Q: What does optPBE-vdW give for inverse perovskite SnCa<sub>3</sub>O (+2.25% biaxial strain in the (110) plane)?
A: The energy difference ΔE with respect to the unstrained lattice is 8.673 meV per atom and the average in-plane stress (σ<sub>xx</sub> + σ<sub>yy</sub>)/2 (tensile > 0) is 2.760 GPa.